At the transition-state theory on HSE06-D3(BJ)//r2SCAN+rVV10 level, the reaction Ga(CH3)2* + H* → GaCH3* + CH4(g) (elimination from an adsorbed fragment; the group's CH3 leaves with the other site's H) at the two atoms of one dimer (Ge-Ga(CH3)2 and Ge-H) on otherwise H-terminated Si(001)-(2×1) (2.36 nm² surface cell) (remark: not checked against measurements) shows a log₁₀(k/s⁻¹) for barrier crossing at 400 °C of -1.0, a log₁₀(k/s⁻¹) for barrier crossing at 600 °C of 2.1, a log₁₀(k/s⁻¹) for barrier crossing at 800 °C of 4.0 and a log₁₀(k/s⁻¹) for barrier crossing at 1000 °C of 5.4. According to transition-state theory on RPBE//r2SCAN+rVV10, the reaction O-H* + O-Y(OH)2* → (O)2Y(OH)* + H2O (condensation; following O-H* + YCp3 → O-Y(C5H5)2* + CpH and then O-Y(C5H5)2* + H2O → O-Y(C5H5)(OH)* + CpH and then O-Y(C5H5)(OH)* + H2O → O-Y(OH)2* + CpH; the grafted Y is bonded to two O and one OH of the surface) on SiO2 (amorphous, OH coverage 4.1 nm⁻²) (1.45 nm² surface cell) (remark: not checked against measurements; a surface group had already gained or lost an atom, unlike in the equation; may be largely strain; one patch of a glass that a learned potential made; the products lie above the transition state; the starting fragment isn't quite the equation's; this method's largest rise lies between other states) has a log10 of the unimolecular rate constant in s⁻¹ from the start of the path, 100 °C of 10.2, a log10 of the unimolecular rate constant in s⁻¹ from the start of the path, 200 °C of 10.6, a log10 of the unimolecular rate constant in s⁻¹ from the start of the path, 300 °C of 10.8 and a log10 of the unimolecular rate constant in s⁻¹ from the start of the path, 400 °C of 10.9. According to transition-state theory on RPBE//r2SCAN+rVV10, the reaction PH2* → PH* + H* (decomposition of an adsorbed fragment; the group's H moves to a surface C atom that is two bonds from its site) at two neighbouring top atoms (C-PH2 and bare C) on otherwise H-covered diamond(111) (0.88 nm² surface cell) (remark: r2SCAN+rVV10 missed its lab check on barriers) has a log₁₀(k/s⁻¹) for barrier crossing at 700 °C of 11.7, a log₁₀(k/s⁻¹) for barrier crossing at 900 °C of 11.9 and a log₁₀(k/s⁻¹) for barrier crossing at 1100 °C of 12.0. At the transition-state theory on r2SCAN+rVV10 level, the reaction N-Zr(C5H5)(NMe2)2* + N2H4 → N-Zr(C5H5)(NMe2)(NHNH2)* + HNMe2 (co-reactant's ligand exchange; following N-H* + ZrCp(NMe2)3 → N-Zr(C5H5)(NMe2)2* + HNMe2; the grafted Zr is bonded to one NH of the surface) on β-Si3N4(0001) surface with 6.0 NH2/nm² and 6.0 NH/nm² (1.50 nm² surface cell) (remark: this method missed its lab check on barriers) shows a log10 k for the surface reaction of the adsorbed reactant (k in s⁻¹, 300 °C) of 5.7 and a log10 k for the surface reaction of the adsorbed reactant (k in s⁻¹, 400 °C) of 6.6. At the transition-state theory on rev-vdW-DF2//r2SCAN+rVV10 level, the etch step (*Si)3Si(OH) + HF(g) + HF(g) → (*Si)3SiF + HF(g) + H2O(g) (HF replacing OH, with a second HF as the proton's relay) on Si(111):OH (one OH bound to each first-layer Si) (1.15 nm² supercell) (remark: r2SCAN+rVV10 missed its lab check on barriers; a higher saddle may lie on the way; the products lie above the transition state) shows a log₁₀ of the surface reaction rate constant k (s⁻¹) from the adsorbed state at 25 °C of -4.4, a log₁₀ of the surface reaction rate constant k (s⁻¹) from the adsorbed state at 250 °C of 3.0 and a log₁₀ of the surface reaction rate constant k (s⁻¹) from the adsorbed state at 600 °C of 6.9. According to transition-state theory on rev-vdW-DF2//r2SCAN+rVV10, the reaction O-H* + BCl3 → O-BCl2* + HCl (first ligand exchange) on chlorinated α-Al2O3(0001), with 5.1 terminal Cl and 5.1 bridging OH per nm² (1.37 nm² cell) (remark: r2SCAN+rVV10 missed its lab check on barriers) has a log10 k for the surface reaction of the adsorbed reactant (k in s⁻¹, 300 °C) of -1.4 and a log10 k for the surface reaction of the adsorbed reactant (k in s⁻¹, 400 °C) of 0.8. According to transition-state theory on HSE06-D3(BJ)//r2SCAN+rVV10 with a ωB97M-V cluster correction, the etch step (*Ge)GeHF2 + HF(g) + H2O(g) → *GeH + GeHF3(g) + H2O(g) (HF breaking the last Ge-Ge back bond, with H2O as the proton's relay) on Ge(111) with a monolayer of H (one on each outermost Ge atom) (1.25 nm² supercell) (remark: r2SCAN+rVV10 missed its lab check on barriers; a lower path may exist) has a log₁₀ of the surface reaction rate constant k (s⁻¹) from the adsorbed state at 25 °C of -19.6, a log₁₀ of the surface reaction rate constant k (s⁻¹) from the adsorbed state at 250 °C of -6.1 and a log₁₀ of the surface reaction rate constant k (s⁻¹) from the adsorbed state at 600 °C of 1.1. At the transition-state theory on rev-vdW-DF2//r2SCAN+rVV10 level, the reaction AlCl3 → AlCl2* + Cl* (dissociative adsorption) on bare wurtzite ZnO(10-10) (1.34 nm² surface cell) (remark: r2SCAN+rVV10 missed its lab check on barriers) shows a log10 k for the surface reaction of the adsorbed reactant (k in s⁻¹, 100 °C) of 9.3, a log10 k for the surface reaction of the adsorbed reactant (k in s⁻¹, 200 °C) of 10.1, a log10 k for the surface reaction of the adsorbed reactant (k in s⁻¹, 300 °C) of 10.6 and a log10 k for the surface reaction of the adsorbed reactant (k in s⁻¹, 400 °C) of 10.9. At the transition-state theory on rev-vdW-DF2//r2SCAN+rVV10 level, the reaction O-Ti(NMe2)3* + H2O → O-Ti(NMe2)2(OH)* + HNMe2 (co-reactant's ligand exchange; following O-H* + Ti(NMe2)4 → O-Ti(NMe2)3* + HNMe2; the grafted Ti is bonded to two O and one OH of the surface) on amorphous Ta2O5 surface bearing 4.7 OH groups per nm² (surface cell area 1.27 nm²) (remark: r2SCAN+rVV10 missed its lab check on barriers; a barrierless path may exist; a higher saddle may lie on the way; a lower path may exist; one patch of a glass that a learned potential made; other bonds change too) shows a log10 k (s⁻¹) for barrier crossing from the adsorbed state, 100 °C of 10.2, a log10 k (s⁻¹) for barrier crossing from the adsorbed state, 200 °C of 11.1, a log10 k (s⁻¹) for barrier crossing from the adsorbed state, 300 °C of 11.6 and a log10 k (s⁻¹) for barrier crossing from the adsorbed state, 400 °C of 12.0. At the transition-state theory on ωB97M-V//r2SCAN+rVV10 level, the reaction Ga(CH3)3(g) → Ga(CH3)2* + CH3* (dissociative adsorption; Ga(CH3)2 goes to the Bi atom and CH3 to the Ga atom) at two bonded surface atoms (bare Ga and bare Bi) on clean GaAs(110) (1.35 nm² cell) (remark: r2SCAN+rVV10 missed its lab check on barriers; a barrierless path may exist; this method's largest rise lies between other states) shows a log10 k (s⁻¹) for barrier crossing from the adsorbed state, 400 °C of 11.5, a log10 k (s⁻¹) for barrier crossing from the adsorbed state, 550 °C of 11.8 and a log10 k (s⁻¹) for barrier crossing from the adsorbed state, 700 °C of 11.9. According to transition-state theory on r2SCAN+rVV10, the reaction Et* → CH2=CH2* + H* (ligand's decomposition on a metal; following C2H6 → Et* + H) on Ir(111) clean surface (surface cell area 1.02 nm²) has a log10 of the rate constant in s⁻¹ at 100 °C of 8.1, a log10 of the rate constant in s⁻¹ at 200 °C of 9.0, a log10 of the rate constant in s⁻¹ at 300 °C of 9.7 and a log10 of the rate constant in s⁻¹ at 400 °C of 10.2. According to transition-state theory on r2SCAN+rVV10, the ligand transfer F* + HBr → Br* + HF, which hands Br to a top In atom (originally bonded to 3 O and 3 F) on fluorinated bixbyite In2O3(111) with 3.4 F/nm² (surface unit cell of 1.78 nm²) (remark: this method missed its lab check on barriers; a barrierless path may exist; the reagent may bind far more strongly at the surface's O) has a log10 k (k in s⁻¹) at 150 °C, starting from the adsorbed state of 6.9, a log10 k (k in s⁻¹) at 250 °C, starting from the adsorbed state of 7.7 and a log10 k (k in s⁻¹) at 350 °C, starting from the adsorbed state of 8.3. At the transition-state theory on ωB97M-V//r2SCAN+rVV10 level, the reaction N2H4(g) + H* → N2H3* + H2(g) (exchange with a surface group; the molecule's H atom bonds to the surface group's H atom, and the rest of the molecule stays on the surface) at a surface In atom on H/InN(0001) (H coverage of 3/4 monolayer, surface supercell of 1.30 nm²) (remark: not checked against measurements; other bonds change too) shows a log10 k (s⁻¹) for barrier crossing from the adsorbed state, 400 °C of 6.5, a log10 k (s⁻¹) for barrier crossing from the adsorbed state, 550 °C of 7.7 and a log10 k (s⁻¹) for barrier crossing from the adsorbed state, 700 °C of 8.6. According to transition-state theory on rev-vdW-DF2//r2SCAN+rVV10, the reaction OH* + N2H4 → NHNH2* + H2O (surface group's replacement) on hydroxylated monoclinic HfO2(-111), with 2.3 terminal OH and 2.3 bridging OH per nm² (1.31 nm² cell) (remark: not checked against measurements; the barrier may be largely the molecule's release from another site; the products lie above the transition state) has a log10 k for the surface reaction of the adsorbed reactant (k in s⁻¹, 100 °C) of 1.8, a log10 k for the surface reaction of the adsorbed reactant (k in s⁻¹, 200 °C) of 4.1, a log10 k for the surface reaction of the adsorbed reactant (k in s⁻¹, 300 °C) of 5.5 and a log10 k for the surface reaction of the adsorbed reactant (k in s⁻¹, 400 °C) of 6.5. At the transition-state theory on rev-vdW-DF2//r2SCAN+rVV10 level, the reaction C2H5* + H* → C2H6(g) (recombinative desorption) at the two atoms of one dimer (Ga-C2H5 and As-H) on otherwise clean α phase of the c(4×4) reconstruction of GaAs(001) (middle dimer of the dimer group, 1.28 nm² slab cell) (remark: r2SCAN+rVV10 missed its lab check on barriers; the surface rearranged as it relaxed) shows a log10 of the rate constant in s⁻¹ at 400 °C of 3.3, a log10 of the rate constant in s⁻¹ at 550 °C of 5.0 and a log10 of the rate constant in s⁻¹ at 700 °C of 6.3. According to transition-state theory on r2SCAN+rVV10, the reaction H* + H* → H2(g) (recombinative desorption) at two bonded surface atoms (B-H and N-H) on otherwise clean GaN(10-10) surface (surface cell area 1.32 nm²) (remark: this method missed its lab check on barriers) has a log10 of the rate constant in s⁻¹ at 700 °C of 3.6, a log10 of the rate constant in s⁻¹ at 900 °C of 5.3 and a log10 of the rate constant in s⁻¹ at 1100 °C of 6.5.